According to PET-OMat-S (machine-learned potential), rhombohedral Sc5Al2N7 (#166) has an elastic tensor component C44 of 141.1 GPa, a Poisson's ratio (Voigt–Reuss–Hill average) of 0.209, a longitudinal wave speed cL in a polycrystal of 9.741 km/s, a transverse acoustic velocity vT in polycrystalline form of 5.910 km/s and a Debye temperature from elastic constants of 883.8 K.

At the PBE level, orthorhombic Sr3Ru2SnO9 (#65) (-0.75% equibiaxial strain in (001)) shows an electronic DOS in a window of about ±0.4 eV centered on the Fermi energy of 0.304 states/eV per atom, a spin polarization ratio near the Fermi energy of -21.93 %, a largest atomic spin magnetic moment of 1.437 μB and a mean in-plane stress σ∥ (positive = tensile) of -2.800 GPa.

According to PET-OMat-S (machine-learned potential), trigonal InGaAs2 (#156) (-3% equibiaxial strain in (10-10)) has a lowest Γ-point phonon frequency excluding acoustic modes (imaginary reported as negative) of 37.88 cm^-1.

According to PET-MAD-S 1.6 (machine-learned potential), Cd5S2SeTe2 (R3m) has an incompressibility of 47 GPa.

According to RPBE, tetragonal Fe2Co3Pt3 (#115) has a ΔHf of -0.16 eV per atom.

According to PBEsol, monoclinic Ta3NbO10 (#8) (-1.5% equibiaxial strain in (100)) has a harmonic average of the effective mass of holes over crystal directions of 1.887 m₀, an E(ε) − E(0) of 6.087 meV atom⁻¹ and a mean in-plane stress σ∥ (positive = tensile) of -3.850 GPa.

At the PBEsol level, trigonal NiZnInSb (#156) (+1.5% equibiaxial strain in (0001)) shows an electronic DOS in a window of about ±0.2 eV centered on the Fermi energy of 0.402 states/eV per atom, a mean Fermi speed of 7.549 10⁵ m/s, an E(ε) − E(0) of 4.626 meV atom⁻¹ and a mean in-plane stress σ∥ (positive = tensile) of 2.403 GPa.

At the AM05 level, rock-salt yttrium monoarsenide shows a Poisson's ratio (Voigt–Reuss–Hill average) of 0.227, a longitudinal wave speed cL in a polycrystal of 5.272 km/s, a transverse acoustic velocity vT in polycrystalline form of 3.133 km/s and a Debye temperature from elastic constants of 358.6 K.